Q: What does GGA-PBEsol give for hexagonal Co6SiGe2 (space group #189) (remark: without LO-TO splitting)?
A: The top zone-centre optical mode is 393 cm⁻¹.

Q: What does r²SCAN give for tetragonal silver lanthanum molybdate (space group #82) (external pressure of 20 GPa) (remark: without LO-TO splitting)?
A: The top zone-centre optical mode is 912 cm⁻¹.